{"formula": "Mo₂Ru", "sg": "Fd3̄m, cubic", "xc": "DFT (LDA)", "near-Fermi-level density of states (DOS, window half-width ≈ 0.4 eV) [states/eV per atom]": 0.750}
{"formula": "PdNi2Cd3", "sg": "P4/mmm", "xc": "DFT-r2SCAN", "near-Fermi-level density of states (DOS, window half-width ≈ 0.4 eV) [states/eV per atom]": 0.412, "frequency of the highest optical mode at Γ in the computed cell [1/cm]": 203.3}
{"formula": "Zr₄S₂Se₅Te", "sg": "P3m1, trigonal", "xc": "DFT-r2SCAN", "near-Fermi-level density of states (DOS, window half-width ≈ 0.4 eV) [states/eV per atom]": 0.205}
{"formula": "BaFeRhP₂", "sg": "I4̄m2, tetragonal", "xc": "DFT-HSE06", "near-Fermi-level density of states (DOS, window half-width ≈ 0.4 eV) [states/eV per atom]": 0.291}
{"formula": "Ti₂Ni₃Pd₃", "sg": "C222, orthorhombic", "xc": "HISS", "near-Fermi-level density of states (DOS, window half-width ≈ 0.4 eV) [states/eV per atom]": 0.347, "frequency of the highest optical mode at Γ in the computed cell [1/cm]": 261.5}
{"formula": "AgSO4", "sg": "P-1", "case": "+3% biaxial strain in the (010) plane", "xc": "TM", "near-Fermi-level density of states (DOS, window half-width ≈ 0.4 eV) [states/eV per atom]": 0.316}
{"formula": "Hf₂Pd₃Ag", "sg": "P4mm, tetragonal", "xc": "DFT (LDA)", "near-Fermi-level density of states (DOS, window half-width ≈ 0.4 eV) [states/eV per atom]": 0.420}
{"formula": "Nb4Au3", "sg": "P6/mmm", "xc": "DFT-PBEsol", "near-Fermi-level density of states (DOS, window half-width ≈ 0.4 eV) [states/eV per atom]": 0.918}
{"formula": "TaNb₂W₃", "sg": "P2/m, monoclinic", "xc": "r2SCAN+SOC", "near-Fermi-level density of states (DOS, window half-width ≈ 0.4 eV) [states/eV per atom]": 0.750}
{"formula": "HfScRh2Cu2Si4", "sg": "C222", "xc": "r2SCAN-L", "near-Fermi-level density of states (DOS, window half-width ≈ 0.4 eV) [states/eV per atom]": 0.524}
{"formula": "LaRhC2", "sg": "Amm2", "xc": "SG4", "near-Fermi-level density of states (DOS, window half-width ≈ 0.4 eV) [states/eV per atom]": 0.219}
{"formula": "PdPtNi₂Te₈", "sg": "C2/m, monoclinic", "xc": "rVV10", "near-Fermi-level density of states (DOS, window half-width ≈ 0.4 eV) [states/eV per atom]": 0.549, "VRH shear modulus G [GPa]": 25.89, "Young's modulus (Voigt–Reuss–Hill average) [GPa]": 66.99, "frequency of the highest optical mode at Γ in the computed cell [1/cm]": 194.2, "alloy formation enthalpy from the P2/m parent compounds PtNiTe₄ and PdNiTe₄ [meV atom⁻¹]": 0.649, "ν_H": 0.294}
{"formula": "ZrTiAl₂", "sg": "P4/mmm, tetragonal", "xc": "rMS-RPBEl", "near-Fermi-level density of states (DOS, window half-width ≈ 0.4 eV) [states/eV per atom]": 0.778}
{"formula": "NiPt₄", "sg": "C2/m, monoclinic", "xc": "DFT-HSE06", "near-Fermi-level density of states (DOS, window half-width ≈ 0.4 eV) [states/eV per atom]": 0.536, "spin polarization near E_F [%]": -24.44, "highest spin moment of any atom [μB]": 1.364}
{"formula": "CoGe2", "sg": "I4/mcm", "xc": "WC", "near-Fermi-level density of states (DOS, window half-width ≈ 0.4 eV) [states/eV per atom]": 0.465}
{"formula": "Sn3STe5", "sg": "R3", "xc": "TASK", "near-Fermi-level density of states (DOS, window half-width ≈ 0.4 eV) [states/eV per atom]": 0.481}